Simulation summary

Q: What does r2SCAN give for a (110)-oriented surface of Lu2Cu2O5 (No. 33) (outermost layer CuO, subsurface half a plane of Lu, O and Lu)?
A: The position of filled surface states above the valence band edge is 0.58 eV, the lowest empty surface level below the bottom of the conduction band is 0.52 eV and the mean of the two principal surface stresses (tension positive) is 0.0 N/m.

Task: estimate the r2SCAN result for the (011) surface of SrGeO3 (P-1) (ending in Sr (out of SrO2) over O, 2 O (out of GeO3), O, SrGe, GeO (out of GeO3), O, Sr, 2 O (out of SrO2) and Ge2O2).
Answer: position of filled surface states above the valence band edge 0.15 eV and mean of the two principal surface stresses (tension positive) -0.5 N/m

Task: estimate the r2SCAN result for a (110)-oriented surface of La3Si6N11 (No. 100) (outermost layer half a plane of La, subsurface 2 N).
Answer: position of filled surface states above the valence band edge 0.41 eV, lowest empty surface level below the bottom of the conduction band 1.53 eV and mean of the two principal surface stresses (tension positive) -0.6 N/m

Task: estimate the r2SCAN+U result for the (101) surface of Mn2CrSbO6 (P21/c) (ending in O over O and O).
Answer: position of filled surface states above the valence band edge 0.52 eV, lowest empty surface level below the bottom of the conduction band 0.70 eV and mean of the two principal surface stresses (tension positive) -0.6 N/m

Q: What does r2SCAN give for the (010) surface of LiAlCl4 (P21/c) (ending in Li over Cl)?
A: The position of filled surface states above the valence band edge is 0.41 eV and the mean of the two principal surface stresses (tension positive) is 0.0 N/m.

Q: What does r2SCAN+rVV10 give for a (10-1)-oriented surface of Gd(NO3)(OH)2 (No. 4) (outermost layer half a plane of O, subsurface N (out of NO), O (out of GdO), O, Gd (out of GdO), O (out of NO), H, H, half a plane of O and 2 O)?
A: The position of filled surface states above the valence band edge is 0.77 eV and the mean of the two principal surface stresses (tension positive) is 0.6 N/m.

Q: What does r2SCAN give for a (010)-oriented surface of MgSe2 (No. 58) (outermost layer Se, subsurface Mg)?
A: The position of filled surface states above the valence band edge is 0.16 eV and the mean of the two principal surface stresses (tension positive) is 0.5 N/m.

Task: estimate the r2SCAN result for a (100)-oriented surface of calcium pyroniobate (No. 4) (outermost layer half a plane of O, subsurface Nb).
Answer: position of filled surface states above the valence band edge 0.38 eV and mean of the two principal surface stresses (tension positive) 0.8 N/m

Q: What does r2SCAN give for a (10-14)-oriented surface of zinc metagermanate ilmenite (outermost layer O, subsurface 2 O)?
A: The position of filled surface states above the valence band edge is 0.55 eV, the lowest empty surface level below the bottom of the conduction band is 0.12 eV and the mean of the two principal surface stresses (tension positive) is 2.8 N/m.

Q: What does r2SCAN give for a (001)-oriented surface of K2SnCl4·H2O (No. 62) (outermost layer 2 Cl, subsurface 2 K)?
A: The position of filled surface states above the valence band edge is 0.22 eV and the mean of the two principal surface stresses (tension positive) is -0.1 N/m.

Task: estimate the r2SCAN result for the (011) surface of Ba3Si2B6O16 (P-1) (ending in half a plane of Ba over B).
Answer: position of filled surface states above the valence band edge 0.52 eV and mean of the two principal surface stresses (tension positive) 0.0 N/m

Task: estimate the r2SCAN result for a (010)-oriented surface of LaTmO3 (No. 62) (outermost layer half a plane of LaO, subsurface O) (remark: 4f levels left out).
Answer: position of filled surface states above the valence band edge 0.13 eV, lowest empty surface level below the bottom of the conduction band 1.68 eV and mean of the two principal surface stresses (tension positive) 0.4 N/m

Task: estimate the r2SCAN+rVV10 result for the (100) surface of Ba2SrAs4 (Fdd2) (ending in As over As and Ba2Sr).
Answer: position of filled surface states above the valence band edge 0.37 eV and mean of the two principal surface stresses (tension positive) -0.9 N/m

Q: What does r2SCAN give for a (010)-oriented surface of lithium dihydrogen arsenate (No. 33) (outermost layer Li, subsurface 2 O)?
A: The position of filled surface states above the valence band edge is 0.50 eV and the mean of the two principal surface stresses (tension positive) is 0.6 N/m.

Q: What does r2SCAN give for the (001) surface of AgMoO2(PO4) (P21/c) (ending in Ag (out of AgO2) over half a plane of O, O, 2 O (out of AgO2) and AgMo2OP)?
A: The position of filled surface states above the valence band edge is 0.13 eV, the lowest empty surface level below the bottom of the conduction band is 0.20 eV and the mean of the two principal surface stresses (tension positive) is -0.3 N/m.

Q: What does r2SCAN+U give for the (0001) surface of Cr2(SO4)3 (R-3) (ending in Cr over 3 O)?
A: The position of filled surface states above the valence band edge is 0.12 eV, the lowest empty surface level below the bottom of the conduction band is 1.33 eV and the mean of the two principal surface stresses (tension positive) is -0.4 N/m.

Task: estimate the r2SCAN result for a (100)-oriented surface of Ga(SO4)F (No. 2) (outermost layer half a plane of O, subsurface S, half a plane of O and O).
Answer: position of filled surface states above the valence band edge 1.12 eV and mean of the two principal surface stresses (tension positive) 0.8 N/m

Q: What does r2SCAN give for the (001) surface of Ba(N3)Cl (P21/m) (ending in N over 2 N)?
A: The position of filled surface states above the valence band edge is 0.29 eV and the mean of the two principal surface stresses (tension positive) is 0.6 N/m.

Q: What does r2SCAN give for a (010)-oriented surface of dittmarite-type KMgPO4·H2O (outermost layer K, subsurface O)?
A: The position of filled surface states above the valence band edge is 0.42 eV and the mean of the two principal surface stresses (tension positive) is 0.6 N/m.

Q: What does r2SCAN+U give for a (01-1)-oriented surface of SrNi2(PO4)2 (No. 2) (outermost layer O, subsurface O and O)?
A: The position of filled surface states above the valence band edge is 0.11 eV, the lowest empty surface level below the bottom of the conduction band is 0.51 eV and the mean of the two principal surface stresses (tension positive) is 0.9 N/m.

Task: estimate the r2SCAN result for a (100)-oriented surface of Mg3Sn2O7 (No. 36) (outermost layer O, subsurface Mg).
Answer: position of filled surface states above the valence band edge 1.19 eV and mean of the two principal surface stresses (tension positive) -0.9 N/m

Q: What does r2SCAN+rVV10 give for the (011) surface of C2H12F6N2O6P2U2 (P-1) (ending in HF over H and O)?
A: The position of filled surface states above the valence band edge is 0.12 eV and the mean of the two principal surface stresses (tension positive) is -0.1 N/m.

Q: What does r2SCAN give for a (11-20)-oriented surface of rubidium hexafluoroantimonate (No. 148) (outermost layer F, subsurface F and F)?
A: The position of filled surface states above the valence band edge is 0.17 eV and the mean of the two principal surface stresses (tension positive) is 0.1 N/m.

Task: estimate the r2SCAN+U result for a (0001)-oriented surface of Mn4B2S6O25 (No. 147) (outermost layer Mn, subsurface 3 O).
Answer: position of filled surface states above the valence band edge 0.19 eV, lowest empty surface level below the bottom of the conduction band 1.60 eV and mean of the two principal surface stresses (tension positive) -0.4 N/m